First-principles data

| crystal | space group | case | method | result |
|---|---|---|---|---|
| VOS | Pmn21 | - | PBEsol | net spin moment 0.22 μB/atom |
| germanium monoselenide (GeSe) | - | atomically thin sheet, biaxial in-plane strain ε = +1.6% | PBEsol | strain energy per atom 4.006 meV/atom; average in-plane stress σ2D (+ tensile, − compressive) 1.018 N/m |